Simulation summary

Rh3Pt(100) slab [No. 139], 3.8 Å film; DFT-r2SCAN; work function Φ 5.39 eV
Fe6AlGaB [P-6]; DFT-PBEsol; alloy formation enthalpy from the P-62m parent compounds Fe6Al2B and Fe6Ga2B 0.759 meV per atom
YInO3 [Pnma], (100) surface, 8.7 Å film; MS0; E_vac − E_CBM 3.62 eV
Hf2ZrNbN4 [No. 25]; DFT-HSE06; electronic DOS in a window of about ±0.4 eV centered on the Fermi energy 0.275 states/eV per atom
CsRbC2 [No. 62], neutral V_Cs, 32-atom cell; DFT-PBEsol; net magnetic moment of the simulation cell (spin only) 1 Bohr magnetons; maximum local spin moment 0.035 Bohr magnetons
CaMg2AsSb [P3m1], (11-20) surface, 13.5 Å film; HSEsol; calculated band gap 1.63 eV
δ-LiAlO2, Cd_Al, 1 in 10; DFT-PBEsol; net magnetic moment of the simulation cell (spin only) 0.999 Bohr magnetons; maximum local spin moment 0.193 Bohr magnetons
NbMo2 [I4/mmm], (001) surface, 19.1 Å film; DFT-r2SCAN; work function Φ 3.81 eV
CsGdZnTe3 [No. 63], P_Te (4-fold site), 1 in 18; DFT-PBEsol; net magnetic moment of the simulation cell (spin only) 41 Bohr magnetons; maximum local spin moment 6.926 Bohr magnetons
ScZr4In [No. 65]; DFT (LDA) (remark: doubtful: it includes the strain energy of another functional's geometry); heat of formation -0.17 eV/atom
BaIr2In9 [P6/mmm], Ru substituting for Ir, 1 in 4; DFT-PBEsol; electronic DOS in a window of about ±0.4 eV centered on the Fermi energy 0.247 states/eV per atom
Nb3V3CoRh [R3]; DFT-HSE06; longitudinal sound speed in the polycrystalline material 6.521 km/s; vt (polycrystal) 3.446 km/s; Debye temperature from elastic constants 469.8 K
CoBiAsO5 [No. 2], neutral Co_As, 32-atom cell, from the pure elements; r2SCAN+rVV10; energy of formation 2.40 eV
Fe3Pt2Ni(110) slab [No. 123], 11.2 Å film; DFT-HSE06; electronic DOS in a window of about ±0.2 eV centered on the Fermi energy 0.363 states/eV per atom; spin polarization near the Fermi level -30.45 %; maximum local spin moment 3.637 Bohr magnetons
ZrPtIn5 [P4/mmm], neutral In vacancy (11-fold site), 28-atom cell, from the pure elements; DFT-HSE06 (remark: doubtful: it includes the strain energy of another functional's geometry); energy of formation 0.22 eV
Zr5Sb3Se [No. 193], S_Se, 1 in 4; DFT-HSE06; electronic DOS in a window of about ±0.4 eV centered on the Fermi energy 0.457 states/eV per atom